DFT results

the gas-phase dissociative ionization e⁻ + CaBr → Ca⁺ + Br + 2 e⁻ was studied in B2GP-PLYP-D3(BJ)//ωB97X-D3(BJ) (remark: not checked against measurements), where its 0 K thermochemical threshold energy equals 9.57 eV.
Within B2GP-PLYP-D3(BJ)//ωB97X-D3(BJ), polar dissociation of HSCH2CH2SH(g) to CH2SH⁺ + CH2SH⁻ by electron collision (parent molecule: 1,2-ethanedithiol) (remark: not checked against measurements) is found to have a 0 K thermochemical threshold energy of 10.26 eV.
Within r2SCAN-D4//ωB97X-D3(BJ), the gas-phase dissociative ionization e⁻ + SnMe2(OMe)2 → SnMe(OMe)2⁺ + CH3 + 2 e⁻ (remark: not checked against measurements) is found to have a 0 K thermochemical threshold energy of 9.64 eV.
the gas-phase dissociative ionization e⁻ + MoMeF4 → MoF4⁺ + CH3 + 2 e⁻ was studied in r2SCAN-D4//ωB97X-D3(BJ) (remark: not checked against measurements), where its 0 K thermochemical threshold energy equals 11.13 eV.
Within B2GP-PLYP-D3(BJ)//ωB97X-D3(BJ), the gas-phase dissociative electron attachment e⁻ + HfF3(OH) → HfF2(OH)⁻ + F (remark: not checked against measurements) is found to have a 0 K thermochemical threshold energy of 5.98 eV.
the gas-phase dissociative ionization e⁻ + ZnEt(OMe) → ZnEt + OCH3⁺ (rearranged) + 2 e⁻ was studied in PBE0-D3(BJ)//ωB97X-D3(BJ) (remark: not checked against measurements), where its 0 K thermochemical threshold energy equals 10.80 eV.
Within CCSD(T)//ωB97X-D3(BJ), the electron-induced loss of a singly charged hydrogen cation from gas-phase TeH(NCO) leaving neutral Te(NCO) and 2 free electrons (remark: not checked against measurements) is found to have a 0 K thermochemical threshold energy of 16.19 eV.
electron-induced dipolar dissociation (DD) of an isolated SnS molecule into Sn⁺ and S⁻ was studied in ωB97M-V//ωB97X-D3(BJ) (remark: not checked against measurements), where its 0 K thermochemical threshold energy equals 9.69 eV.
Within PBE0-D3(BJ)//ωB97X-D3(BJ), the gas-phase dissociative ionization e⁻ + WO(NH2)2 → WO(NH2)⁺ + NH2 + 2 e⁻ (remark: not checked against measurements; a ground state's spin is unsure) is found to have a 0 K thermochemical threshold energy of 12.10 eV.
Within r2SCAN-D4//ωB97X-D3(BJ), dissociative electron attachment to gas-phase AlOBr yielding O⁻ and AlBr (remark: not checked against measurements) is found to have a 0 K thermochemical threshold energy of 3.09 eV.
the gas-phase dissociative electron attachment e⁻ + BH2(NCO) → BH2 + NCO⁻ was studied in B2GP-PLYP-D3(BJ)//ωB97X-D3(BJ) (remark: not checked against measurements), where its 0 K thermochemical threshold energy equals 2.36 eV.
Within r2SCAN-D4//ωB97X-D3(BJ), the gas-phase dissociative ionization e⁻ + PMe2(iPr) → PMe(iPr) + CH3⁺ + 2 e⁻ (remark: not checked against measurements) is found to have a 0 K thermochemical threshold energy of 13.00 eV.